HSE06 run on m-HfO₂, pair made of a Ca dopant on a Hf site and a S dopant on an O site (Ca_{Hf}–S_{O}), charge -1, spin 1/2, on the O site with 3 Hf at a mean 2.08 Å, about C1 symmetry, nucleus: Hf with 6 O at 2.03 to 2.20 Å and 1 S at 2.47 Å, 2.47 Å from the atom with the most spin (remark: this charge is never the stable one; the isotropic part lacks core polarization) finished: isotropic ¹⁷⁷Hf hyperfine coupling a = -13.6 MHz, axial ¹⁷⁷Hf hyperfine coupling b (A∥ = a + 2b) = -0.74 MHz